1. bixbyite In2O3 (Ia-3), Cu on In's site, S6-symmetric In site, charge +2: PBEsol copper–oxygen distance for the 6 closest oxygen neighbors 1.97 angstrom
2. monoclinic Ga2O3, Cu_Ga defect, Ga_oct site, q = 0, total spin moment 2 μ_B per defect: HSE06 shortest Cu–O interatomic distance 1.95 angstrom, bond-stretching force constant k between Cu and its nearest O neighbor 5.9 eV/Å², Cu–O distance (2nd to 3rd nearest O atoms) 1.97 angstrom, bond-stretching force constant between copper and each of its 2nd to 3rd closest oxygen atoms 5.1 eV/Å², separation between copper and its 4th closest neighboring oxygen atom 1.99 angstrom, spring constant along the line from copper to the 4th closest oxygen atom 4.2 eV/Å²
3. MgO (Fm-3m), Cu_Mg defect, charge state -1: HSE06 copper–oxygen distance for the 6 closest oxygen neighbors 2.21 angstrom, Cu–O stretching force constant for the 6 nearest O neighbors 1.3 eV/Å²